With PET-OMat-S (machine-learned potential), we obtain for orthorhombic VTi2HfO8 (space group Cmm2) a min. optical phonon freq. at Γ (imag. as negative) of -80.08 cm-1.
In the lab, unstrained CdF2 (Fm-3m) shows a refractive index of 1.56 (at 589 nm, 298 K). In the lab, unstrained CdF2 (fluorite, Fm-3m) shows an electronic permittivity of 2.4 (80 K). Calculations on fluorite CdF2 (-3.6% biaxial strain in the (001) plane) with r2SCAN+D4 yield a min. optical phonon freq. at Γ (imag. as negative) of 248.5 cm-1, an average high-frequency dielectric constant of 2.662, a direction-averaged n(0) of 1.632 and an optical anisotropy Δn (ne − no) of 0.028.
With PET-OMAD-S (machine-learned potential), we obtain for TaNbN2 (space group Pmm2) a min. optical phonon freq. at Γ (imag. as negative) of 190.8 cm-1.
Calculations on rhombohedral InSbSe2Te (space group R3m) with PBE+D3(BJ) yield a min. optical phonon freq. at Γ (imag. as negative) of 47.79 cm-1.
With SevenNet-0+D3(BJ) (machine-learned potential), we obtain for CdHgTe2 (space group P-4m2) (+2% biaxial strain in the (100) plane, other dimensions held) a min. optical phonon freq. at Γ (imag. as negative) of 23.10 cm-1.
With MACE-MPA-0 (machine-learned potential), we obtain for YAlO3 (space group R32) a min. optical phonon freq. at Γ (imag. as negative) of 129.1 cm-1.
Calculations on HfSiO4 (space group Cmmm) with optB88-vdW yield a min. optical phonon freq. at Γ (imag. as negative) of 134.9 cm-1.
Calculations on Cs2TiCl6 (space group Fm-3m) with DFT-PBEsol yield a min. optical phonon freq. at Γ (imag. as negative) of 49.35 cm-1.
Calculations on rhombohedral AlGaO3 (space group R3m) (on the lattice of InAlO3) with MACE-MPA-0 (machine-learned potential) yield a min. optical phonon freq. at Γ (imag. as negative) of 89.79 cm-1.
With SevenNet-0 (machine-learned potential), we obtain for rhombohedral Hf8C5 (space group R-3m) a min. optical phonon freq. at Γ (imag. as negative) of 108.9 cm-1.
Calculations on hexagonal MoSeTe (space group P-6m2) (-1.5% biaxial strain in the (0001) plane) with DFT (LDA) yield a min. optical phonon freq. at Γ (imag. as negative) of 29.62 cm-1.
With EAM (force field), we obtain for orthorhombic ReW3 (space group Immm) (+1.5% uniaxial strain along [001]) a min. optical phonon freq. at Γ (imag. as negative) of 111.5 cm-1.
With MACE-MPA-0 (machine-learned potential), we obtain for cubic Rh4NiCoS8 (space group F-43m) a min. optical phonon freq. at Γ (imag. as negative) of 84.27 cm-1.
Calculations on fluorite CaF2 with MACE-MPA-0 (machine-learned potential) yield a min. optical phonon freq. at Γ (imag. as negative) of 209.6 cm-1.
Calculations on HfSi3C4 (space group P3m1) with SevenNet-0 (machine-learned potential) yield a min. optical phonon freq. at Γ (imag. as negative) of 77.56 cm-1.
Calculations on an atomically thin sheet of ordered In0.5Ga0.5Se with revPBE yield a min. optical phonon freq. at Γ (imag. as negative) of 44.49 cm-1.
With DFT-PBE, we obtain for WC-type VN (space group P-6m2) a min. optical phonon freq. at Γ (imag. as negative) of 545.6 cm-1.
Calculations on tetragonal Cu2SiPAs (space group P4mm) with PET-OMat-S (machine-learned potential) yield a min. optical phonon freq. at Γ (imag. as negative) of -33.05 cm-1.
Calculations on tetragonal NiCo2Ag (space group I4/mmm) with SevenNet-l3i5 (machine-learned potential) yield a min. optical phonon freq. at Γ (imag. as negative) of 120.8 cm-1.
With AM05, we obtain for L12 Pt3Ti (space group Pm-3m) (-2.4% biaxial strain in the (001) plane) a min. optical phonon freq. at Γ (imag. as negative) of 101.6 cm-1.
Calculations on cubic ordered AlSb0.25As0.75 (space group P-43m) (-0.75% biaxial strain in the (001) plane) with DFT-PBE yield a min. optical phonon freq. at Γ (imag. as negative) of 81.54 cm-1.
Calculations on Ga4AlSb5 (space group I-4) with PET-OMat-S (machine-learned potential) yield a min. optical phonon freq. at Γ (imag. as negative) of 67.47 cm-1.
With DFT-PBE, we obtain for cubic ordered InAs0.75P0.25 (space group P-43m) (remark: doubtful) a min. optical phonon freq. at Γ (imag. as negative) of 52.53 cm-1.
Experiment gives Si3N4 (amorphous) an electronic permittivity of 4.2. Calculations on γ-Si3N4 (space group Fd-3m) with DFT-PBEsol yield a min. optical phonon freq. at Γ (imag. as negative) of 309.4 cm-1 and an average high-frequency dielectric constant of 5.300.